TiW5(010) slab [Cmmm], 6.7 Å film
functional: DFT (PBEsol)
mean density of states in a window of roughly ±0.2 eV centred on E_F: 0.926 states/eV per atom